Computed values

We ran PBEsol on the band of the bend of GeH bonded to three Ge (the higher in wavenumber of 2 such; one mode per cell) at the reacting site after the step O-H* + Hf(NMe2)4 → O-Hf(NMe2)3* + HNMe2 on Ge(100)-(2×1) with 0.5 ML OH and 0.5 ML H (one of each on every dimer, OH all on one side of the row) (cell covering 1.3 square nanometres) (remark: not checked against measurements; the product may have lower forms) and found that its infrared intensity per cell for polarization perpendicular to the surface is 0.3 km/mol.